{"compound": "gaseous Ru(cod)(CO)2", "system": "name: dicarbonyl(1,5-cyclooctadiene)ruthenium", "method": "ωB97X-D3(BJ)", "vibrational zero-point energy [eV]": 5.480}
{"compound": "a 5-atom Ir cluster on graphene", "system": "unreacted with the surface", "method": "rev-vdW-DF2", "remark": "the same calculation in r2SCAN+rVV10 missed its lab check; the flat form isn't level", "energy of the heaped or upright form less the flat-lying form [eV]": -1.29}
{"compound": "gas-phase ion-pair formation e⁻ + CuCl(CNMe) → Cu(CNMe)⁺ + Cl⁻ + e⁻", "system": "CNMe: methyl isocyanide", "method": "r2SCAN-D4//ωB97X-D3(BJ)", "remark": "not checked against measurements", "thermochemical threshold Eth(0 K) [eV]": 7.55}
{"compound": "OH-terminated amorphous SiO2 (4.1 OH nm⁻²)", "system": "reaction O-H* + MoO2Cl2 → O-MoO2Cl* + HCl at a full inhibitor layer of tris(dimethylamino)(methyl)silane (bound by SiMe(NMe2)3 + H* → SiC5H15N2* + C2H7N; 1.4 per nm²), 1.45 nm² cell", "method": "HSE06-D3(BJ)//r2SCAN+rVV10", "remark": "not checked against measurements; one patch of a glass that a learned potential made; the slab has a lower form", "apparent activation energy relative to the separated reactants [eV]": -0.01, "activation barrier relative to the adsorbed state [eV]": 0.70, "reaction energy with the products still adsorbed, referenced to the separated reactants [eV]": -0.09, "overall reaction energy, separated reactants to separated products [eV]": -0.10}
{"compound": "β-SiC", "system": "Cd_{Si}, with the pure elements as reservoirs", "method": "HSE06", "remark": "not checked against measurements", "defect formation energy at mid-gap [eV]": 6.54, "favoured charge state with the Fermi energy at the middle of the band gap [e]": -1, "formation energy at the VBM for charge state +1 [eV]": 6.04, "formation energy at the VBM for charge state 0 [eV]": 6.63, "formation energy at the VBM for charge state -1 [eV]": 7.65, "formation energy at the VBM for charge state -2 [eV]": 9.13}
{"compound": "molybdenite (MoS2)", "space_group": "P63/mmc, #194", "system": "In_{Mo}, in the growth that favours it most, with chemical potentials relative to the elements of -1.93 eV for In and -2.97 eV for Mo", "method": "r2SCAN+rVV10 with HSE06 band edges", "remark": "not checked against measurements", "formation energy at the VBM for charge state +1 [eV]": 4.34, "formation energy at the VBM for charge state -2 [eV]": 5.58, "formation energy at the VBM for charge state -3 [eV]": 7.12}
{"compound": "N2H4* + Br* -> NH2NH* + HBr* on W (110)", "method": "rev-vdW-DF2", "remark": "a lower path, on which other bonds change too, may exist", "N-H bond length in the transition state (breaking bond) [Å]": 1.68, "TS H···Br distance (bond formation) [Å]": 1.56, "magnitude of the imaginary vibrational wavenumber at the saddle point, slab kept rigid [1/cm]": 362, "Q_ads^TS (Bader, net) [e]": -0.54, "change in forward activation energy on including zero-point energy [eV]": -0.23}
{"compound": "asymmetric 77° grain boundary (3 -1 0)/(1 1 0) in δ-Ni2Si", "method": "PBEsol + Landauer transport", "remark": "the same calculation in r2SCAN missed its lab check on pure metals' clean boundaries; may depend on the cell's size; may not be converged", "areal resistance [fΩ m²]": 1.45, "R̄ (incident from (3 -1 0) grain) [%]": 48.3, "R̄ (incident from (1 1 0) grain) [%]": 50.6, "Landauer conductance per unit area [×10¹⁵ S/m²]": 0.3407}
{"compound": "amorphous In-Ga-Zn oxide (In:Ga:Zn = 1:1:2)", "system": "Zn atom (neighbours O at 1.88, 1.90 and 1.99 Å; nearest metal Zn at 2.75 Å; 2.03 Å from the defect) at an O vacancy (charge +1; the missing O was bonded to 2 In and 2 Zn; nearest metals In at 2.0 Å, Zn at 2.0 Å, In at 2.5 Å, Zn at 2.6 Å and Zn at 3.5 Å)", "method": "LAK on r2SCAN geometries", "remark": "not checked against measurements; a learned potential made the glass; the isotropic part lacks core polarization; this form is never the stable one in HSE06", "a_iso(⁶⁷Zn) [MHz]": -21.6, "smallest-magnitude principal value of the ⁶⁷Zn hyperfine tensor [MHz]": -12.3, "principal value of A(⁶⁷Zn) with the second-largest magnitude [MHz]": -23.4, "⁶⁷Zn hyperfine tensor eigenvalue of greatest magnitude [MHz]": -29.1}
{"compound": "gas-phase dissociative electron attachment e⁻ + SeHEt → SeH⁻ + C2H5", "method": "r2SCAN-D4//ωB97X-D3(BJ)", "remark": "not checked against measurements", "thermochemical threshold Eth(0 K) [eV]": 0.31}
{"compound": "polar orthorhombic (Pca21) HfO2 with Ga on 12.5% of the cation sites and Nb on 12.5% of the cation sites", "system": "stress-free, one quasi-random Hf24Ga4Nb4O64 cell, uniform polarization reversal with oxygen crossing the cation planes, through Pbcm", "method": "HSE06 on r2SCAN+rVV10 geometries", "remark": "not checked against measurements", "ferroelectric switching energy barrier [meV per formula unit]": 173.6}
{"compound": "the aqueous cleavage of the Si-N bond of Si(NH2)2F-NHSiH3 (a cluster model of silicon nitride) by H3PO4", "system": "1 further explicit water, etchant at 1 mol/L, an alternative to the lowest path found, associative path", "method": "LC-ωPBE-D3(BJ)/SMD//B3LYP-D4", "remark": "this method missed its lab check; ωB97M-V's Si-N barriers are far below those from measured etch rates", "free energy of activation ΔG_act (25 °C, max. rise from reactants or any prior minimum) [kJ mol⁻¹]": 43.3}